We ran r²SCAN on ordered Ge0.1875Si0.8125 [P1] and found that its unit-cell parameter a is 3.877 Å, its lattice parameter b is 6.713 Å and its c lattice constant is 12.83 Å.

We ran PBEsol on C substituting for N in TiMoN2 [P-3m1] (1 in 18) and found that its unit-cell parameter a is 2.837 Å, its c lattice constant is 5.524 Å, its doped-site bond distance d_avg, averaged over the 6 nearest neighbours is 2.144 Å and its per-atom volume change ΔV/V0 is 0.438 %.